Computed values

Task: estimate the PBE+D3(BJ) result for HfSnSSe3 [P3m1] (+1.5% biaxial strain in the (0001) plane).
Answer: energy relative to the unstrained structure 4.471 meV atom⁻¹ and mean biaxial stress (tension positive) 1.967 GPa

Task: estimate the DFT (PBEsol) result for germanium(IV) oxide [I41/amd].
Answer: total energy with respect to the P3221 structure -11.73 meV atom⁻¹